Computed values

| Crystal | Symmetry | System | Theory | Remark | Result |
|---|---|---|---|---|---|
| (110) 180° domain wall in orthorhombic Pca21 Hf₀.₅Zr₀.₅O₂ | - | with the tetragonal pattern kept and the polar layers in register, cations ordered in planes that alternate along c | HSE06 on r2SCAN+rVV10 geometries | not checked against measurements | calculated electronic band gap (of a single domain, on the supercell's k-mesh) 5.63 eV; calculated electronic band gap (with the walls, on the supercell's k-mesh) 5.46 eV; E_VBM − E_VBM(single domain) 0.16 eV; conduction band offset relative to a single domain -0.02 eV |
| an O vacancy in a stack of amorphous ZrO2 between Pt(111) electrodes | - | 2.1 Å from the electrode's outer plane at interface 2, at a site bonded to 1 Pt + 3 Zr, 9.9×10¹³ per cm² | r2SCAN meta-GGA | one site in one model | Bader charge transfer from defect to electrode, in electrons gained by the electrode 0.96; d_min(Pt–Zr) across the vacancy 3.07 angstrom |
| SiH(CH₂)(CH₃)₂ + OH abstraction channel of the gas-phase O + SiH(CH₃)₃ reaction | - | - | PW6B95-D3(BJ)//ωB97X-D3(BJ) | - | molar reaction enthalpy ΔrH at T = 298 K -4.5 kJ mol⁻¹ |
| the reaction Co(C2H5)Cl* → Co(C2H4)Cl* + H* on Co(0001) | - | - | optB88-vdW//rev-vdW-DF2 | the same calculation in rev-vdW-DF2 missed its lab check | transition-state energy relative to the adsorbed reactant 0.67 eV |
| gaseous Sn(iPr)(NMe2)⁺ | - | doublet, cation of: (dimethylamido)(isopropyl)tin | ωB97X-D3(BJ) | - | zero-point vibrational energy 4.752 eV |
| bare Cu(111) substrate | - | ordered monolayer of the thiol C7H8S (R-SH → RS* + ½ H2, R = benzyl) | BEEF-vdW on rev-vdW-DF2 geometries | this kind of calculation missed its lab check; without the metal adatoms that real thiolates bind | packing density with the lowest energy per molecule among 3.64, 4.55 and 5.21 4.55 molecules/nm² |
| SiC | P6₃mc, No. 186 | Si vacancy at the C core of the basal 90° Shockley partial, 4H polytype, Burgers vector 1/3⟨1-100⟩, line along ⟨11-20⟩, glide plane (0001), core structure: glide set, with the single-period reconstruction, one defect per 12.3 Å of line | r2SCAN meta-GGA | this method missed its lab check in Si; may include the metastable core's own relaxation; a neighbour fills the vacancy at the core or in the bulk | segregation energy to the dislocation with EF at VBM + 0.51 eV, sign chosen so that positive means attraction 3.02 eV; segregation energy to the dislocation with EF at VBM + 2.07 eV, sign chosen so that positive means attraction 3.00 eV |
| breakup of the free GaF(OH)⁻ ion into separated GaF and OH⁻ fragments | - | - | ωB97M-V//ωB97X-D3(BJ) | not checked against measurements | 0 K dissociation energy 2.63 eV |
| amorphous In-Ga oxide (In:Ga = 3:1) | - | H atom (neighbours In at 1.84 Å (which has 6 O), In at 2.00 Å (5 O); nearest O at 2.33 and 2.49 Å) at interstitial H (charge -1; as H on metal; nearest metals In at 1.8 Å, In at 2.0 Å, Ga at 2.8 Å, In at 3.0 Å and Ga at 3.7 Å) | LAK on r2SCAN geometries | such values missed their lab check, which had only other elements; a learned potential made the glass; usually not the lowest form at this charge | quadrupolar coupling C_Q(²H) 0.051 MHz; asymmetry parameter η of the electric field gradient tensor 0.47 |
| the aqueous cleavage of the Y-O bond of YCl2(H2O)-OY(OH)2(H2O) (a cluster model of Y2O3) by water | - | 3 further explicit waters, in pure water, hydrolysis | B3LYP-D4/C-PCM | this method missed its lab check; the metal has fewer neighbors than in many solids, so may react far more easily than its film; the metal may hold too few waters; ωB97M-V's barriers on metals are below measured ones; forms with a further bridge, which can be much lower, were left out | Gibbs free energy increase at 25 °C between the two points that define the ωB97M-V barrier 40.6 kJ mol⁻¹ |
| alpha-cristobalite SiO₂ (101) surface carrying 4.9 × 10¹⁴ single silanols/cm² | - | band of the Si-H stretch of SiH3 bonded to O (2 modes per cell) at the reacting site after the step Hf-O-H* + SiH3(NiPr2) → Hf-O-SiH3* + HNiPr2 (earlier: HfCl4 binds at O-H and loses Cl as HCl, then H2O replaces the grafted group's Cl with OH, releasing HCl (three times)), cell area 1.6 nm² | rev-vdW-DF2 | the product may have lower forms | average length of the stretching bonds 1.493 angstrom |
| a Si dangling bond (backed by three Si) near the interface of Al2O3 on Si(001) | - | 0.9 Å into the Si from interface 1, the upper (001) face of Si against Al2O3, total charge 0, reaction: Si• + NH3 → Si-NH2 + H | HISS | one path at one site in one model; the bonds that change differ from those named; the released atom ends up bonded, not free; not checked against measurements | energy of the reaction-path starting point relative to the neutral dangling bond and NH₃ at infinite separation -0.15 eV; ETS relative to neutral DB + NH₃(g) 1.87 eV |
| gaseous Ga(CF3)2 | - | name: bis(trifluoromethyl)gallium | ωB97X-D3(BJ) | - | Hirshfeld charge on Ga 0.41 e; Hirshfeld charge on each trifluoromethyl ligand -0.21 e; Hirshfeld spin population on the Ga atom 0.70; Hirshfeld spin population on each trifluoromethyl ligand 0.15 |
| SiMe3Cl adsorbed on bare β-Mo2N(001) | - | coverage 0.69 per nm², reacted: split into SiC3H9 (on Mo) and Cl (on Mo), 1 Si-Cl bond opened | r2SCAN+rVV10 | this method missed its lab check; the surface is metastable, as it has a lower form; other products may be lower | reactive adsorption energy from the gas (negative if exothermic) -2.27 eV |
| clean ruthenium (0001) surface | - | reaction [C6H17N2Si]* + Ru(EtCp)(NC4H4) → EtCp* + [C6H17N2Si]Ru(NC4H4)* (Ru(EtCp)(NC4H4) = (ethylcyclopentadienyl)(pyrrolyl)ruthenium) at a full inhibitor layer of bis(dimethylamino)dimethylsilane (bound by SiMe2(NMe2)2 → SiC6H17N2* + ½ H2; 1.9 per nm²), surface cell area 1.57 nm², p = 10 Pa | transition-state theory on rev-vdW-DF2//r2SCAN+rVV10 | not checked against measurements; from a constrained structure, not a true saddle; with estimated vibrations | log10 of the surface reaction rate constant relative to the adsorbed state, k in s⁻¹, T = 250 °C -27.1 |
| substoichiometric antipolar Pbca HfO₂ missing 6.25% of its oxygen atoms, with the vacancies uncompensated | - | no applied stress or strain, modeled with a Hf₃₂O₆₀ cell | r2SCAN+rVV10 | - | average Bader charge of Hf 2.56 e; average Bader charge of O -1.37 e |
| an isolated pair of neutral Ne and Kr atoms | - | lowest electronic state found, relative to the separate atoms | scalar-relativistic CCSD(T) | the same calculation in r2SCAN missed its lab check on noble gases' repulsion below 80 eV | interatomic potential at 0.15 Å 11869.1 eV; interatomic potential at 0.2 Å 6945.0 eV; interatomic potential at 0.25 Å 4405.5 eV; interatomic potential at 0.3 Å 2895.7 eV; interatomic potential at 0.35 Å 1971.2 eV; interatomic potential at 0.4 Å 1388.1 eV |
| Ta(OH)⁺ formation from gas-phase TaCl(OH) (e⁻ + TaCl(OH) → Ta(OH)⁺ + Cl + 2e⁻) | - | - | B2GP-PLYP-D3(BJ)//ωB97X-D3(BJ) | not checked against measurements; a ground state's spin is unsure | minimum energy thermochemically required for the reaction at 0 K 12.03 eV |
| gaseous B(vinyl)3 | - | - | PBE0-D3(BJ) | - | B-C bond distance, center to ligand 1.555 angstrom; IAO partial charge of the central B atom 0.25 e; Bader charge of the central B atom 2.02 e |
| amorphous InGaZnO₄ cooled from the melt at 3 K/ps | - | Ga atom (bonded to 4 O; 2.45 Å from the defect) at interstitial H (charge -1; as a hydroxyl; nearest metals Ga at 2.4 Å, Ga at 2.5 Å, Zn at 2.5 Å, Ga at 2.8 Å and In at 2.8 Å) | r2SCAN meta-GGA | such values missed their lab check; a learned potential made the glass; the structure isn't a minimum in HSE06; metals trap two of the electrons, and in HSE06 such forms are almost never as stable as charge +1; includes a lasting rearrangement of the glass; the sign means little, as η is near 1 | ⁷¹Ga quadrupolar coupling constant C_Q 24.6 MHz; asymmetry parameter η of the electric field gradient tensor 0.93 |
| short-circuited Cr(111)/Hf₀.₅Zr₀.₅O₂(111)/Cr(111) capacitor with the film in the ferroelectric Pca2_1 phase | - | 6 cation layers thick, ordered alloy, bcc Cr strained to match the film, abrupt interfaces, single domain, polarization referenced to cubic fluorite | PBEsol with a finer k-mesh on r2SCAN+rVV10 geometries | the same calculation in HSE06 missed its lab check; the electrode is strained by up to 6.0%; sensitive to spin | EC − EF at the interface that the polarisation points away from 0.89 eV; electron injection barrier at the electrode to which the polarization points 1.25 eV; hole barrier height for polarization directed away from the interface 3.14 eV; Φp (P pointing toward the interface) 2.78 eV |
| free-standing 2H-WS₂ monolayer with C replacing one S atom and a neighbouring S atom missing from the same plane | - | - | HSE06 hybrid DFT | - | lowest-energy charge state for a mid-gap Fermi level 0.00 e; stable charge state, max. 0.00 e; most negative stable charge state -1 e |
| adsorbate-free Cu₂O(111) | - | ordered monolayer of the alcohol C18H38O (R-OH → RO* + H*, R = octadecyl, H* on a surface anion), molecules packed at 3.23 per nm², 1 to a cell | BEEF-vdW on rev-vdW-DF2 geometries | this kind of calculation missed its lab check; such changes were mostly too negative; a non-stoichiometric surface may be more stable; protons moved, so the layer isn't quite the equation's product; includes a rearrangement of the surface | coating-induced vacuum level shift without band bending -1.87 eV |
| NbNiB₂ | Pnma, No. 62 | r2SCAN-relaxed structure, b < a < c | HSE06 hybrid DFT | - | vF (Fermi-surface average) 4.94 ×10⁵ m/s |
| aqueous [Y(C4H4O6)(H2O)5]⁺ | - | dodecahedral, singlet, ligand bound by 1 alcohol OH and 2 carboxyl O, protonated at alcohol O and coordinated alcohol O; ligand, in any protonation state: L-tartrate | ωB97M-V/SMD//B3LYP-D4 with no outer waters | - | Y charge in Knizia's intrinsic atomic orbital scheme 1.43 e; intrinsic atomic orbital charge on the L-tartrate ligand -1.31 e; ⟨q_IAO⟩ of the H₂O ligands 0.18 e; net atomic charge of the most positive H from IAO population analysis 0.436 e |
| adsorbate-free Mo(110) | - | C atom (bonded to 2 C and F, and to 2 Mo of the surface) of intact adsorbed hexafluorobutadiene, adsorbed at an areal density of 0.89/nm² | r2SCAN ΔSCF on r2SCAN+rVV10 geometries | its lab check passed, but had no case like this; at best metastable, as a reacted form is lower | C 1s core-level binding energy relative to EF (calibrated against one experimental peak) 285.88 eV |
| 4-layer stack of H-MoTe2 in AbA BcB CbC AcA stacking | - | stacking listed bottom to top, anions in uppercase | HSE06 on r2SCAN+rVV10 geometries | not checked against measurements | valence-band maximum (VBM) at Γ vs. vacuum above the slab -5.104 eV; layer-projected weight of the valence band maximum (VBM) on layer 1 from the bottom 7 %; layer-projected weight of the valence band maximum (VBM) on layer 2 from the bottom 43 %; layer-projected weight of the valence band maximum (VBM) on layer 3 from the bottom 43 %; layer-projected weight of the valence band maximum (VBM) on layer 4 from the bottom 7 %; CBM at 0.60 of Γ→K vs. vacuum (top surface) -3.767 eV |
| gas-phase silylation Ir(Me-amd)(CO)2 + SiH4 → Ir(SiH3)(CO)2 + HMe-amd | - | HMe-amd: N,N'-dimethylacetamidine, Me-amd: N,N'-dimethylacetamidinate | ωB97M-V//ωB97X-D3(BJ) | not checked against measurements | relative enthalpy ΔH of the singlet TS in step 1 of 2 at 298 K (separated reactants as zero) 39.0 kJ mol⁻¹ |
| amorphous In-Zn-O with In:Zn = 2:1 | - | O atom (bonded to 3 In and 1 Zn; 3.50 Å from the defect) at interstitial H (charge +1; as a hydroxyl; nearest metals In at 2.4 Å, In at 2.7 Å, In at 2.8 Å, In at 2.9 Å and In at 3.3 Å) | LAK on r2SCAN geometries | such values missed their lab check; a learned potential made the glass | NQCC C_Q for ¹⁷O -0.83 MHz |
| Au2ScAl | Fm-3m | r2SCAN structure | LAK | - | vF (Fermi-surface average) 8.44 ×10⁵ m/s |
| the reaction CCHCHCHCCHCH2CO* → CCHCHCHCCCH2CO* + H* on Rh(211) | - | - | harmonic transition-state theory on r2SCAN+rVV10//rev-vdW-DF2 | the same calculation in rev-vdW-DF2 missed its lab check on barriers; the slab's lower magnetic state isn't used | log10(kf/s⁻¹) at 200 °C 9.1; log10(kf/s⁻¹) at 300 °C 9.9; log10(kf/s⁻¹) at 400 °C 10.4; 300 °C reverse rate constant per site at unit coverages, log10(k/s⁻¹) 6.3 |
| pristine RuAl (110) facet | - | Ga atom (bonded to 3 C, and to 2 Ru and Al of the surface) of intact adsorbed GaMe3, adsorbed at an areal density of 1.00/nm² | RPBE ΔSCF on r2SCAN+rVV10 geometries | not checked against measurements; at best metastable, as a reacted form is lower | core-level Ga 2p3/2 binding-energy shift (relative to Ga bonded to 3 C in gaseous GaMe3, after adding the adsorbate-free surface's work function) -2.27 eV |